DFT results

## CuAlO2 (Pna21)
Boltzmann equation in r2SCAN results
mean phonon Γ/ω at 300 K (r2SCAN BTE): 10.49 %

## TiPdPb (P-4m2), temperature: 300
Boltzmann equation in r2SCAN results
mean phonon Γ/ω at 300 K (r2SCAN BTE): 1.67 %

## Gd2MgSiO6 (P21/c), temperature: 300
Boltzmann equation in r2SCAN results
mean phonon Γ/ω at 300 K (r2SCAN BTE): 1.93 %
off-diagonal share of the lattice thermal conductivity at 300 K from r2SCAN Boltzmann transport: 6.35 %

## Na2CaSiS4 (P21212), temperature: 300
Boltzmann equation in r2SCAN results
mean phonon Γ/ω at 300 K (r2SCAN BTE): 10.37 %

## TlSc3Te5 (C2/m), temperature: 300
Boltzmann equation in r2SCAN results
mean phonon Γ/ω at 300 K (r2SCAN BTE): 6.48 %
off-diagonal share of the lattice thermal conductivity at 300 K from r2SCAN Boltzmann transport: 39.90 %

## Mg3BiSb5 (R3m)
Boltzmann equation in r2SCAN+rVV10 results
mean phonon Γ/ω at 300 K (r2SCAN BTE): 10.09 %

## K4Ag2InAlAs4 (I222), temperature: 300
Boltzmann equation in r2SCAN+rVV10 results
mean phonon Γ/ω at 300 K (r2SCAN BTE): 8.30 %

## Cs2MgHg2Te4 (C2/c), temperature: 300
Boltzmann equation in r2SCAN+rVV10 results
mean phonon Γ/ω at 300 K (r2SCAN BTE): 30.99 %

## KRuO3 (Pm-3m), temperature: 300
Boltzmann equation in r2SCAN results
mean phonon Γ/ω at 300 K (r2SCAN BTE): 2.03 %
off-diagonal share of the lattice thermal conductivity at 300 K from r2SCAN Boltzmann transport: 3.21 %

## Fr2SiO3 (C2/m), temperature: 300
Boltzmann equation in r2SCAN results
mean phonon Γ/ω at 300 K (r2SCAN BTE): 8.90 %

## Cs2PdC2 (P-3m1), temperature: 300
Boltzmann equation in r2SCAN results
mean phonon Γ/ω at 300 K (r2SCAN BTE): 4.13 %
off-diagonal share of the lattice thermal conductivity at 300 K from r2SCAN Boltzmann transport: 3.96 %

## Bi2GaAsTe6 (P3m1)
Boltzmann equation in r2SCAN+rVV10 results
mean phonon Γ/ω at 300 K (r2SCAN BTE): 11.88 %

## CdZnAsI (Pna21), temperature: 300
Boltzmann equation in r2SCAN+rVV10 results
mean phonon Γ/ω at 300 K (r2SCAN BTE): 8.70 %

## stannite Ag2CdGeSe4 (I-42m), temperature: 300
Boltzmann equation in r2SCAN results
mean phonon Γ/ω at 300 K (r2SCAN BTE): 8.56 %

## delafossite copper(I) gallium oxide (R-3m), temperature: 300
Boltzmann equation in r2SCAN results
mean phonon Γ/ω at 300 K (r2SCAN BTE): 1.67 %
off-diagonal share of the lattice thermal conductivity at 300 K from r2SCAN Boltzmann transport: 0.47 %

## Tl2PdAs4Se8 (Cm), temperature: 300
Boltzmann equation in r2SCAN+rVV10 results
mean phonon Γ/ω at 300 K (r2SCAN BTE): 8.93 %